[r²SCAN-D4//ωB97X-D3(BJ)] protonolysis reaction Mo(CH2CHCH2)4(g) + HCl(g) → Mo(CH2CHCH2)3Cl(g) + CH3CHCH2(g) (remark: the same calculation in ωB97M-V missed its lab check on transition metals' reaction enthalpies): H(products) − H(reactants) at 298 K = -70.3 kJ mol⁻¹
[rev-vdW-DF2//r²SCAN+rVV10] S-covered ZrN(100) at a coverage of 4.8 S atoms/nm², starting from the clean surface, cell area 0.84 nm² (remark: a rebuilt layer, which a real surface needn't reach): work function (WF) = 5.38 eV, work function shift with respect to the unmodified surface = 2.65 eV
[PBEsol] bare Ir(111), band of the umbrella of CH3 bonded to Pt (the higher in wavenumber of 2 such; one mode per cell) at the reacting site after the step Pt(MeCp)Me3 → C9H15Pt* + H* (Pt(MeCp)Me3 dissociates at a C-H bond of the ring's methyl), 1.0 nm² cell (remark: not checked against measurements; the product may have lower forms): surface-normal component of the infrared intensity per cell = 29 km/mol
[r2SCAN] amorphous indium gallium oxide with an atomic In:Ga ratio of 1:5, O atom (bonded to 3 Ga; 2.46 Å from the defect) at an O vacancy holding two H (charge 0; as two H on metals; the missing O was bonded to 3 Ga; nearest metals Ga at 2.0 Å, Ga at 2.1 Å, Ga at 2.5 Å, Ga at 3.4 Å and In at 3.5 Å) (remark: such values missed their lab check; a learned potential made the glass): ¹⁷O quadrupole coupling constant (C_Q) = 5.02 MHz, EFG asymmetry parameter η = 0.88
[r²SCAN+rVV10] NF3 adsorbed on Si(110), with one H on each top Si atom, coverage 0.80 per nm², intact (remark: not checked against measurements; at best metastable, as a reacted form is lower in r2SCAN+rVV10): adsorbate binding energy Eb (more negative = stronger binding) = -0.15 eV
[DD-PBE0 on HSE06 geometries] GaN, substitutional Au on the Ga site, charge +1, spin 3/2, about C3v symmetry, nucleus: N with 4 Ga at 1.93 to 1.96 Å, 4.93 Å from the atom with the most spin, mean of 6 alike: ¹⁴N isotropic hyperfine coupling constant = 0.95 MHz, axial part b of the ¹⁴N hyperfine interaction (A∥ = a_iso + 2b) = 0.56 MHz, ¹⁴N NQCC = 0.14 MHz, local spin population from Voronoi analysis = 0.029 electrons
[rev-vdW-DF2] 6-layer AbACaCAbABcBCaCAbA WS2, atomic planes listed from the bottom, A/B/C for anions and a/b/c for cations (remark: not checked against measurements): Ev vs. top-surface vacuum level = -5.453 eV, CBM vs. vacuum (top surface) = -4.461 eV
[RPBE on rescaled r²SCAN geometries (VASP)] Al (Fm-3m), S on Al's site at the coherent twin boundary on (111), relative to its site in the bulk (remark: not checked against measurements; a lower structure may be missing): site energy ΔE in a hexagonal (ABA) stacking environment, 0.0 Å from the central plane of the planar defect = -0.197 eV, E_seg (cubic stacking, 2.3 Å from the fault midplane) = -0.048 eV
[CCSD(T)//ωB97X-D3(BJ)] gas-phase dissociation SiMe3(nBu) → SiMe2(nBu) + CH3 (remark: not checked against measurements): ΔE_diss(0 K) = 3.96 eV
[RPBE] O2Ru (P42/mnm, #136), rutile-type structure, shear on (010) along [001], other stresses relaxed: true stress in shear at 1.4% strain = 1.55 GPa, true stress in shear at 3.5% strain = 3.87 GPa, true stress in shear at 7% strain = 7.67 GPa, true stress in shear at 10.5% strain = 11.4 GPa, true stress in shear at 14% strain = 14.9 GPa, true stress in shear at 17.5% strain = 18.2 GPa
[transition-state theory with Eckart tunneling on PBE0-D3(BJ)//ωB97X-D3(BJ)] gas-phase protolysis Nb(N(CH3)2)5 + N2H4 → Nb(N(CH3)2)4(NH2NH) + HN(CH3)2 (remark: the same calculation in ωB97M-V missed its lab check on rates): log10 rate constant (cm3 molecule-1 s-1, 100 °C, high-P limit) = -20.4, log10 rate constant (cm3 molecule-1 s-1, 200 °C, high-P limit) = -19.5, log10 rate constant (cm3 molecule-1 s-1, 300 °C, high-P limit) = -18.8, log10 rate constant (cm3 molecule-1 s-1, 400 °C, high-P limit) = -18.3
[RPBE//rev-vdW-DF2] the reaction Si3H8* → SiH3SiH2SiH2* + H* on Si-terminated Mo3Si(110) precovered with 8.9 Si per nm², 1.35 nm² cell (remark: it binds differently on the clean surface): transition-state energy relative to that on the clean surface, both referenced to the gas phase = 1.86 eV
[harmonic transition-state theory on optB88-vdW//rev-vdW-DF2] Hf(NH2)F* + H* → Hf(NH2)* + HF* step on the (100) surface of HfN with mixed Hf/N termination (remark: the same calculation in rev-vdW-DF2 missed its lab check on barriers; freeing the products takes more than this barrier; the path's real top is probably higher; only an estimate, as no saddle converged; a reactant or product has no intact minimum): log₁₀(k1/s⁻¹), forward step, per site with θ = 1 for each adsorbed reactant, T = 200 °C = -20.5, log₁₀(k1/s⁻¹), forward step, per site with θ = 1 for each adsorbed reactant, T = 300 °C = -14.4, log₁₀(k1/s⁻¹), forward step, per site with θ = 1 for each adsorbed reactant, T = 400 °C = -10.1
[HSE06] m-HfO2, substitutional Si on the Hf site next to substitutional W on the Hf site, μ_tot(q = +3) = 1 μB, μ_tot(q = +2) = 0 μB (remark: the same atoms are lower as another defect; from an extrapolated curve; such values missed their lab check): Franck–Condon shift dFC in charge state +3, from the geometry of charge state +2 = 1.12 eV, Huang–Rhys factor S for relaxation in charge state +3 from the geometry of charge state +2 = 35
[rev-vdW-DF2] surface-bound F atom on Al-terminated NiAl(100): closest F(ads)–Al(surf) contact = 1.69 Å
[HSE06 ΔSCF on r²SCAN+rVV10 geometries] α-quartz SiO2(10-10) with 7.6 vicinal silanols per nm², Cl atom (bonded to B; accepting an H bond from O; one of 3 alike) of intact adsorbed BCl3, coverage 0.76 per nm² (remark: not checked against measurements): ΔBE(Cl 2p3/2) vs. Cl bonded to B in BCl3(g) = -1.89 eV
[RPBE//r²SCAN+rVV10] Br-covered (11.5 per nm²) rearranged C54-TiSi2(001), starting from the bare surface, reaction Br(g) → Br(surface), cell area 1.57 nm² (remark: not checked against measurements; a rebuilt layer, which a real surface needn't reach): average reaction energy from zero to this coverage = -2.39 eV
[RPBE//rev-vdW-DF2] reaction Al(CH3)3* → Al(CH3)2* + CH3* on Al-terminated RuAl(100) precovered with 2.5 acac per nm², 1.61 nm² cell, acac: acetylacetonate: reverse activation energy relative to the separately adsorbed products = 1.31 eV
[r2SCAN] Si2V (P6222, #180), F bound to the Si vacancy, F coordinated by 2 V and 4 Si: q_Bader(F) = -0.79 e, V_Bader(F) = 9.3 Å3
[ωB97M-V/SMD//B3LYP-D4] the aqueous oxidation of the Si-H bond of SiF3-H by H2SO5, 3 further explicit waters, etchant at 1 mol/L, its parts already together, multistep oxidation (remark: this method missed its lab check; the change with temperature is unreliable): overall free-energy barrier ΔG‡ (80 °C, largest climb from the reactants or any earlier minimum) = 113.4 kJ mol⁻¹, log10 of the per-bond transition state theory rate in s⁻¹ at 80 °C with 1 M preformed etchant complex = -3.9, overall free-energy barrier ΔG‡ (130 °C, largest climb from the reactants or any earlier minimum) = 122.4 kJ mol⁻¹, log10 of the per-bond transition state theory rate in s⁻¹ at 130 °C with 1 M preformed etchant complex = -2.9
[HSE06 on r²SCAN geometries] MoS2, recoiling Mo atom, 2H polytype, bonded to 6 S, 150-atom cell at 0 K, at r2SCAN+rVV10's lattice, kicked along [-1 0.73 0.27 -0.02], 55° from pointing at a bonded neighbour, on a line that passes 0.8 Å from the Mo atom 3.1 Å ahead, one trajectory after a recoil of 42.8 eV (remark: not checked against measurements; run without spin, though a magnetic state lies lower): total formation energy of the relaxed residual defects = 9.83 eV
[rev-vdW-DF2] (2×1)-O on W(110), 0.5 ML, threefold hollow adsorption, band of the symmetric N-C stretch of CH3 bonded to N (one mode per cell) at the reacting site after the step SiMe3(NMe2) → SiMe3* + NMe2*, simulation cell of 1.1 nm² (remark: the product may have lower forms): d_avg of the bonds involved in the stretching mode = 1.476 Å
[r²SCAN+rVV10//rev-vdW-DF2] AlH(CH3)2 adsorbed on Al-terminated Al3Ta(110) with 17.2 × 10¹⁴ atoms/cm² of predeposited Al, A = 1.4 nm² (remark: the same calculation in rev-vdW-DF2 missed its lab check on clean surfaces): adsorption energy ΔE_ads (exothermic negative) = -1.25 eV, ΔΔE_ads vs. clean surface (positive = weaker binding) = 0.71 eV
[ωB97M-V//ωB97X-D3(BJ)] gas-phase dissociation PMe2(SiMe3) → PMe2 + SiMe3 (remark: not checked against measurements): ΔE_diss(0 K) = 3.13 eV